* VZrSiGe (Pmm2), biaxially strained by +2.4% in the (001) plane, cell otherwise fixed: DFT (PBEsol) average nearest-neighbor distance 2.682 Å, d_max from Ge to its first coordination shell 2.891 Å